First-principles data

r²SCAN predicts that the 121Sb Mössbauer spectrum of NbSb3(PO4)6 (R3) has a mean isomer shift against InSb of 2.37 mm/s.
r²SCAN gives Sb-121 Moessbauer spectrometry of MnPd12Sb3 (#123) a mean isomer shift against InSb of 0.51 mm/s.
r²SCAN+rVV10 predicts that Sb-121 Moessbauer spectrometry of CoSb2O3Br2 (#2) has a mean isomer shift against InSb of -4.76 mm/s.
r²SCAN predicts that Sb-121 Moessbauer spectrometry of AlSb2O6 (#150) has a mean isomer shift against InSb of 2.14 mm/s.
r²SCAN+rVV10 gives Sb-121 Moessbauer spectrometry of Sr4Sb2O (#11) a mean isomer shift against InSb of 1.30 mm/s.
r²SCAN gives Sb-121 Moessbauer spectrometry of La3Ni4Sb4 (#71) a mean isomer shift against InSb of 1.87 mm/s.
r²SCAN+rVV10 gives Sb-121 Moessbauer spectrometry of CrSbF10 (#14) a mean isomer shift against InSb of 9.58 mm/s.
r²SCAN gives Sb-121 Moessbauer spectrometry of β-SbO2 a mean isomer shift against InSb of 1.15 mm/s.
r²SCAN gives the 121Sb Mössbauer spectrum of ScCrCo2Sb2 (Pmn21) a mean isomer shift against InSb of 2.37 mm/s.
r²SCAN predicts that Sb-121 Moessbauer spectrometry of La21Fe8C12Sb7 (#225) has a mean isomer shift against InSb of 0.68 mm/s.
r²SCAN+rVV10 predicts that Sb-121 Moessbauer spectrometry of CeAgSb2 (#129) has a mean isomer shift against InSb of -0.04 mm/s.
r²SCAN predicts that the 121Sb Mössbauer spectrum of V3Ni5Sb5 (C2) has a mean isomer shift against InSb of 1.79 mm/s.